Simulation summary

Crystal & Case & Theory & Remark & Segregation energy from substitutional solution in the TiSi$_{2}$ bulk (negative when the solute is bound) [eV] \\
\hline
substitutional Ni on Ti sites at the (131) twin boundary of C54-TiSi$_{2}$ & substituting for Ti 2.6 Å from the boundary plane, one solute atom per 0.73 nm², with a the shortest axis and c the longest & DFT (r2SCAN) & not checked against measurements & 0.14 \\